Formula & Symmetry & System & Theory & Remark & Heat of formation [eV atom⁻¹] & experiment \\
\hline
orthorhombic WVO4 & Pmn2_1 & - & PBE & - & -2.13 & - \\
monoclinic InAlAsSb & Pm & - & PET-MAD-S 1.6 (machine-learned potential) & - & -0.32 & - \\
TiTaNbC3 & I4mm & - & PBEsol & - & -0.78 & - \\
orthorhombic tantalum(V) oxide & Cmmm & - & PBE & doubtful: it includes the strain energy of another functional's geometry & -2.80 & Ta2O5 (phase not stated): formation enthalpy = -488.8 kcal/mol (298 K, combustion calorimetry) \\
hexagonal carborundum & P6_3/mmc & - & PBE & - & 0.54 & SiC (phase not stated): formation enthalpy = -0.338 eV/atom (298 K) \\
wurtzite InAs & P63mc & - & PET-OMAD-S (machine-learned potential) & - & -0.19 & InAs (zincblende, F-43m): formation enthalpy = -57.7 kJ/mol (300 K) \\
CoF3 & R-3c & - & PBE & not the ground state & -1.72 & formation enthalpy = -790 kJ/mol (298 K) \\
BaSrRu2O6 & Imm2 & - & PBE & - & -1.76 & - \\
hexagonal Co3Ge2 & P-6m2 & - & PBE & - & -0.09 & - \\
rhombohedral CdInAlO4 & R3m & - & PBE & - & -1.85 & - \\
YTe3 & Cmcm & sheet, 1 layer & PET-OMat-S (machine-learned potential) & doubtful: it includes the strain energy of another functional's geometry & -0.93 & - \\
rhombohedral bismuth trioxide & R-3c & - & PBEsol & - & -1.20 & Bi2O3 (P21/c): formation enthalpy = -573.9 kJ/mol \\